First-principles data

Calculations on N2 adsorbed on Si(111), with one Cl on each top Si atom (coverage 0.87 per nm², intact) with r2SCAN+rVV10 (remark: not checked against measurements) yield an adsorbate binding energy E_b (more negative = stronger binding) of -0.08 eV.
Calculations on a Si atom (bonded to 3 O and C) of intact adsorbed (3-aminopropyl)triethoxysilane on amorphous SiO2 with 4.1 F per nm² (coverage 0.69 per nm²) with r2SCAN+rVV10 (remark: one small patch, and a learned potential made the glass; the surface is metastable, as it has a lower form) yield a min. Si-O bond distance of 1.63 Å, a max. Si-O bond distance of 1.64 Å, a bond distance R(Si–C) of 1.85 Å and a vertical distance above the highest heavy atom of the adsorbate-free surface of 0.9 Å.
With r2SCAN, we obtain for an isolated 3.1 nm thick (110) slab of PtAl (P213) (54 atomic layers, Al termination top and bottom, bulk-truncated d_12 = 0.65 Å to the mixed Al/Pt layer, 300 K, I ∥ [1-10]) (remark: not checked against measurements) a Sharvin conductance per unit width of 10.9 G₀/nm, a ballistic conductance per unit cross-sectional area of 0.272 ×10¹⁵ S/m², a ballistic conductance per unit area normalised by its bulk value of 1.39 and a ratio of electrical conductivity to that of the bulk for a common constant relaxation time of 1.09.
Calculations on a Ga atom (bonded to 4 O; 3.48 Å from the defect) (the lower in coupling of 2 such) at an O vacancy (charge +2; the missing O was bonded to 3 Ga; nearest metals Ga at 2.4 Å, Ga at 2.7 Å, Ga at 2.9 Å, Ga at 3.3 Å and Ga at 3.5 Å) in amorphous InGaZnO_x (In/Ga/Zn molar ratio 1/4/1) with r2SCAN (remark: such values missed their lab check; a learned potential made the glass) yield a ⁷¹Ga C_Q of 19.3 MHz and an asymmetry parameter of the nuclear quadrupole interaction of 0.48.
Calculations on the (Ca_Al–F_O) defect complex in α-alumina (in the q = 0 charge state) with r2SCAN yield a q_Bader(O) for one atom 3.0 Å from the defect center of -1.67 e, an average partial charge from Bader analysis of 2 oxygen atoms 3.2 Å away from the defect center of -1.65 e, a q_Bader(O) for one atom 3.3 Å from the defect center of -1.67 e and a q_Bader(O) for one atom 3.4 Å from the defect center of -1.67 e.
With r2SCAN on r2SCAN+rVV10 geometries, we obtain for the reaction Si-C + CH3OH → Si-OCH3 + H-C of one molecule with one Si-C bond in amorphous hydrogenated silicon carbide (a-SiC:H) containing 42 at.% hydrogen (Si40C44H60 model) (single bond site chosen for a low-lying transition state (Si–C, 1.91 Å), Si attacked with 1 H and 3 C bonded, C leaving with 1 H and 3 Si bonded at 101°, 103° and 131° to the bond) (remark: the same calculation in r2SCAN+rVV10 missed its lab check on reaction energies; the glass is a bond-switching model) an energy change on reaction, starting from the free gas and the gas-free glass (negative when favoured) of -0.95 eV.
Calculations on the reaction Zr-O + CH3OH → Zr-OCH3 + H-O of one molecule with one Zr-O bond in ZrO2 glass (at a 2.18 Å bond chosen for low product energy, attacked Zr: 6 O, leaving O: 4 Zr at 100°, 103° and 106° to the bond) with r2SCAN+rVV10 (remark: a learned potential made the glass; other bonds change too) yield a zero-point correction ΔE_ZPE for the intact molecule adjacent to the bond before reaction (vs. isolated molecule and pristine glass) of 0.11 eV.
Calculations on a regular Si-N bond at the nitrogen-treated SiO2/4H-SiC interface, polar faces (1.2 Å into the 4H-SiC from interface 2, the C face, (000-1), of 4H-SiC against nitrided SiO2, total charge 0, reaction: Si-N + H2 → Si-H + H-N) with r2SCAN (remark: one path at one site in one model; not checked against measurements) yield an initial-state energy, E_IS, with the lone neutral site and H2 in the gas phase as the energy zero of 0.30 eV, an apparent activation energy relative to the separated neutral site and gas-phase H2 of 2.10 eV and a formation energy of the final state from the neutral site and gas-phase H2 of 1.41 eV.
Calculations on randomly placed Zr atoms on Sc sites in Al3Sc (Pm-3m) (12.0 per 100 lattice sites, or 48% of the Sc sites, atoms at rest, averaged over directions) with LDA + Kubo-Greenwood on PBEsol geometries (remark: the extrapolation to zero broadening is over 20% unsure) yield a residual electrical resistivity of 9.8 μΩ cm and a specific residual resistivity of the defects ρ_0/c of 0.82 μΩ cm per % of sites.
With harmonic transition-state theory on optB88-vdW//rev-vdW-DF2, we obtain for the reaction Mo((CH3)3CN)2Cl2* → Mo(CH3C(CH2)(CH3)N)((CH3)3CN)Cl2* + H* on Mo(110) precovered with 9.1 NH per nm² (1.75 nm² cell) (remark: the same calculation in rev-vdW-DF2 missed its lab check on clean surfaces' barriers; the layer rearranges into a higher form than its reference, and a lower one may exist; the layer has a lower arrangement that the search missed; may be too fast, as any rise to the separated fragments isn't counted) a log10 of the rate constant of the forward reaction in s⁻¹ at 200 °C of 2.3, a log10 of the rate constant of the forward reaction in s⁻¹ at 300 °C of 4.1 and a log10 of the rate constant of the forward reaction in s⁻¹ at 400 °C of 5.4.
With PBEsol on r2SCAN geometries, we obtain for vacancy-mediated migration of Co in rhodium aluminide (Pm-3m) (substitutional on the Rh site, paired with V_Rh) (remark: not checked against measurements) a binding energy of the solute–vacancy pair (positive values mean binding) of 0.07 eV.
Calculations on an In atom (neighbours O at 2.12, 2.17, 2.18 and 2.20 Å; H at 1.86 Å; nearest metal Zn at 3.17 Å; 1.86 Å from the defect) at an O vacancy with one H 2.0 Å away (charge -1; as H on metal; the missing O was bonded to 1 In, 1 Ga and 1 Zn; the metals nearest to the vacant site are Zn at 1.6 Å, Ga at 1.7 Å, In at 2.3 Å, Zn at 3.4 Å and In at 3.4 Å) in amorphous InGaZnO_x (In/Ga/Zn molar ratio 5/1/6) with LAK ΔSCF on r2SCAN geometries (remark: not checked against measurements; a learned potential made the glass; it may ionize in a larger cell; metals trap two of the electrons, and in HSE06 such forms are almost never as stable as charge +1; without the cell's charged background, about 0.2 eV higher per unit of positive charge) yield an indium 3d core-level binding energy minus its mean value in the film without defects of -0.04 eV.